Calculated properties

r2SCAN meta-GGA predicts that c-Si (Fd-3m) at a substitutional N doping level of 2.3×10²⁰ cm⁻³ (atomic fraction 0.463%) (ordered doping, neutral 3m-symmetry centers, lattice parameters constrained to undoped r2SCAN values, excluding spin-orbit coupling) (remark: not checked against measurements; another form is close in energy, and other methods may prefer it; other states lie between the host-like edges) has a calculated doping-induced band gap change between the host-like band edges of 0.006 eV. r²SCAN on HSE06 geometries gives Tc incorporated on the Ti sublattice in antiferrodistortive strontium titanium oxide (charge -1, spin 1, about C2h symmetry, nucleus: O with 1 Ti at 1.93 Å, 1 Tc at 1.98 Å and 2 Sr at 2.68 to 2.69 Å, 1.98 Å from the atom with the most spin, mean of 2 alike) (remark: some of the distortion may be the host's own; in a test radical the isotropic part was over 25% off the all-electron value) an isotropic hyperfine parameter a for ¹⁷O of -4.28 MHz and an axial component of the ¹⁷O hyperfine tensor, (A∥ − A_iso)/2 of 3.21 MHz. LC-ωPBE-D3(BJ)/SMD//B3LYP-D4 gives cleavage of the Si–C bond in Si(OH)3-CH3, a molecular model of low-k organosilicate glass, by aqueous HF (associative attack at 1 molar etchant, with 2 more water molecules included explicitly) (remark: this method missed its lab check; the change with temperature is unreliable) a log10(k_Eyring/s⁻¹) per bond at 80 °C with 1 mol/L etchant of -14.4. HSE06 hybrid DFT gives Pd on Ga's site in zinc-blende GaAs [F-43m] (charge -1, spin 1, about C3v symmetry, nucleus: As with 3 Ga at 2.42 to 2.45 Å and 1 Pd at 2.44 Å, 2.44 Å from the atom with the most spin, mean of 3 alike) (remark: the ground state is unsure; sensitive to the k-mesh) a C_Q(⁷⁵As) of -19.9 MHz, an EFG asymmetry parameter η of 0.41, an atomic spin population (Voronoi partitioning) of 0.223 electrons, an atomic s spin population ρ_s (PAW sphere) of 0.014 electrons, a p-projected spin magnetization within the atom's PAW sphere of 0.106 electrons and a d contribution to the site's PAW-sphere spin magnetisation of 0.001 electrons. LAK on r²SCAN geometries predicts that a Zn atom (bonded to 4 O; 2.45 Å from the defect) at interstitial H (charge -1; as a hydroxyl; nearest metals In at 2.4 Å, Zn at 2.5 Å, Zn at 2.5 Å, In at 2.6 Å and Zn at 3.4 Å) in indium zinc oxide (amorphous, 1 In per 2 Zn) (remark: such values missed their lab check; a learned potential made the glass; it may ionize in a larger cell; metals trap two of the electrons, and in HSE06 such forms are almost never as stable as charge +1) has a ⁶⁷Zn quadrupole coupling C_Q (eQV_zz/h) of -16.5 MHz. r²SCAN molecular dynamics predicts that the recoil ejection of Cl from the surface of initially clean a-HfO2 carrying 0.8 HCl per square nanometre (PKA: outermost Cl with 1 Cl–Hf bond to the surface, E_PKA = 6.135 eV, direction: outward normal, cell: 1.19 nm², temperature: 0 K, one trajectory) (remark: a learned potential made the glass) has a normal kinetic energy of the Cl atom at 10.3 fs of 5.23 eV, a normal kinetic energy of the Cl atom at 19.3 fs of 4.26 eV, a normal kinetic energy of the Cl atom at 29.8 fs of 3.43 eV, a normal kinetic energy of the Cl atom at 41.8 fs of 2.79 eV, a normal kinetic energy of the Cl atom at 55.3 fs of 2.31 eV and a normal kinetic energy of the Cl atom at 70.3 fs of 1.96 eV. HSE06 hybrid DFT gives an O vacancy with added N near the interface of amorphous Al2O3 on β-Ga2O3(-201) (1.1 Å from interface 1 on the amorphous Al2O3 side) (remark: one site in one model) a spin-only total magnetic moment of the supercell, charge state -1 of 0.00 Bohr magnetons, a minimum bond length at the N atom (N–Al bond), charge state -1 of 1.795 Å and an IAO charge on the nitrogen atom (q = -1) of -1.15 e. DD-PBE0 on HSE06 geometries predicts that Au incorporated on the Ga sublattice in GaN (gallium mononitride) (charge -1, spin 1/2, about C3v symmetry, nucleus: Ga with 4 N at 1.95 to 1.96 Å, 5.19 Å from the atom with the most spin) (remark: the isotropic part lacks core polarization) has an A_iso(⁶⁹Ga) of -5.30 MHz and an anisotropic part (A∥ − a_iso)/2 of the ⁶⁹Ga hyperfine interaction of 0.27 MHz. r2SCAN meta-GGA predicts that the (10-11) surface of TaN (tantalum(III) nitride) [No. 187] (WC-type, 17.2 Å thick slab, relaxed (1×1) surface cell, cleaved between atomic layers 1.59 Å apart, opposite faces Ta- and N-terminated, topmost Ta atom of the Ta-terminated face) (remark: r2SCAN probably overstates the clean faces' magnetism) has an outward relaxation relative to the bulk-terminated position of -0.06 Å, an in-plane shift Δr_∥ from the bulk lattice site of 0.01 Å, a Bader charge of 1.34 e, a closest Ta-N contact of 2.143 Å and a site-resolved magnetic moment of 0.40 Bohr magnetons. r²SCAN+rVV10 predicts that the reaction O-AlMeCl* + OH → O-AlCl(CH2)* + H2O (hydrogen abstraction by a radical; following O-H* + AlMe2Cl → O-AlMeCl* + CH4; the grafted Al is bonded to one O and one OH of the surface) on α-cristobalite SiO2(101) with 4.9 single silanols per nm² (1.63 nm² cell) (remark: not checked against measurements) has a reaction energy after byproduct desorption, relative to the separated reactants of -0.80 eV, a pre-desorption reaction energy E_rxn (vs. separated reactants) of -1.24 eV and a volatile by-product desorption energy of 0.44 eV. ωB97M-V/C-PCM//B3LYP-D4 gives HF-induced splitting of Si(OH)F2-OSiH3 (SiO2 model cluster) at its Si–O bond under aqueous conditions (etchant at 1 mol/L, no additional explicit waters, associative path other than the lowest found) (remark: this method missed its lab check) a Δ‡G at 25 °C (greatest increase from the reactants or any preceding local minimum) of 103.5 kJ mol⁻¹. HSE06 on r²SCAN geometries gives InAlP2 (P-4m2) at a substitutional Cd doping level of 1.4×10²¹/cm³ (12.5% of Al positions) (ordered alloy, neutral dopants in a periodic supercell, undoped r2SCAN lattice parameters, without SOC) (remark: not checked against measurements; the band is ill-defined at some k-points) a spectral weight of the unfolded band at the Fermi surface of 67 %, a Cd character of the band at the Fermi surface of 5.3 % and a Fermi-surface band character from the original atom on the dopant site, before substitution of 0.7 %. DD-RSH-CAM predicts that K incorporated on the As sublattice in monoclinic arsenic(III) selenide [No. 14] (4e site, 3-fold Se coordination, ⟨d⟩ = 2.42 Å) has a K–Se nearest-neighbour bond length for charge 0 of 3.14 Å, a displacement of K from the lattice site in charge state 0 of 1.07 Å, a K–Se nearest-neighbour bond length for charge -2 of 3.10 Å and a displacement of K from the lattice site in charge state -2 of 0.83 Å. HSE06 on r²SCAN geometries predicts that a Ga atom (neighbours O at 1.83, 1.84 and 1.85 Å; H at 1.68 Å; nearest metal In at 2.89 Å; 1.68 Å from the defect) at an O vacancy holding two H (charge +2; as one H on metal and a hydroxyl; the missing O was bonded to 2 In and 1 Ga; nearest metals Ga at 1.8 Å, In at 2.0 Å, In at 2.3 Å, In at 3.2 Å and In at 3.5 Å) in a-InGaZnO (In:Ga:Zn = 10:1:1) (remark: such values missed their lab check; a learned potential made the glass) has a ⁷¹Ga C_Q of 20.8 MHz and an EFG asymmetry parameter η of 0.83. ωB97M(2) with measured sublimation enthalpies predicts that the reaction MoF6(g) + 3/2 Si2H6(g) → Mo(s) + 3 SiF2(g) + 9/2 H2(g) (remark: the same calculation in ωB97M-V missed its lab check) has a ΔH_r at 298 K of -3.83 eV. HISS gives a silicon vacancy close to the interface between a SiO2 overlayer and 4H-SiC(11-20) (3.8 Å into the 4H-SiC from interface 1, at a site bonded to 4 C, Fermi level at the VBM of 4H-SiC, against Si) (remark: one site in one model; not checked against measurements) a formation energy (q = -1) of 9.93 eV, a formation energy (q = -2) of 12.79 eV, a formation energy (q = -3) of 16.12 eV and a formation energy (q = -4) of 20.04 eV.